DFT results

Calculations on an O atom (in C9H17HfN2O3; bonded to O and C; accepting an H bond from O) of the adsorbed product of the step O-Hf(C5H5)(NMe2)2* + O3 → O-Hf(C5H5)(NMe2)(NMeCH2-OOOH)* (earlier: HfCp(NMe2)3 binds at O-H and loses NMe2 as HNMe2) on SiO2(101) (α-cristobalite, single SiOH: 4.9 nm⁻²) (at a coverage of 0.61/nm²) with r2SCAN ΔSCF on r2SCAN+rVV10 geometries (remark: its lab check passed, but had no case like this; the product may have lower forms; less sure, as electrons probably drifted into a level that the hole pulls down) yield an O 1s BE (vs. E_vac of the adsorbate-free surface, one-point calibration to experiment) of 539.19 eV, a XPS chemical shift of O 1s from the substrate component of 1.21 eV and an O 1s XPS shift due to final-state effects, measured from the substrate's own peak of -0.76 eV.